The F(N)–Al(Ga) center in wurtzite GaN in P63mc (charge +1, spin 1/2, about Cs symmetry, nucleus: N with 4 Ga at 1.91 to 1.97 Å, 3.75 Å from the atom with the most spin, mean of 2 alike) was studied in HSE06 hybrid DFT (remark: this charge is never the stable one), where its net p spin on the atom (in its PAW sphere) equals 0.014 electrons. The C(O)–C(Al) center in corundum (Al2O3) (charge 0, spin 1/2, about C1 symmetry, nucleus: O with 1 C at 1.37 Å and 3 Al at 2.00 to 2.16 Å, 2.36 Å from the atom with the most spin) was studied in HSE06 hybrid DFT, where its net p spin on the atom (in its PAW sphere) equals 0.024 electrons. Fe on Ga's site next to Ge on Ga's site in beta-Ga2O3 in C2/m (charge +1, spin 5/2, on the Ga site with 4 O at a mean 1.84 Å and the Ga site with 6 O at a mean 2.00 Å, about C1 symmetry, nucleus: O with 3 Ga at 1.85 to 2.09 Å and 1 Fe at 2.10 Å, 2.1 Å from the atom with the most spin) was studied in HSE06 hybrid DFT, where its net p spin on the atom (in its PAW sphere) equals 0.058 electrons. N on O's site next to N on O's site in monoclinic ZrO2 in P21/c (charge +1, spin 1/2, on the O site with 3 Zr at a mean 2.09 Å and the O site with 3 Zr at a mean 2.09 Å, about C1 symmetry, nucleus: O with 3 Zr at 2.06 to 2.12 Å, 2.74 Å from the atom with the most spin) was studied in HSE06 hybrid DFT, where its net p spin on the atom (in its PAW sphere) equals 0.014 electrons. Within HSE06 hybrid DFT, Ca on Al's site next to Ca on Al's site in wurtzite AlN in P63mc (charge -1, spin 1/2, about Cs symmetry, nucleus: N with 4 Al at 1.87 to 1.91 Å, 2.83 Å from the atom with the most spin, mean of 2 alike) is found to have a net p spin on the atom (in its PAW sphere) of 0.032 electrons.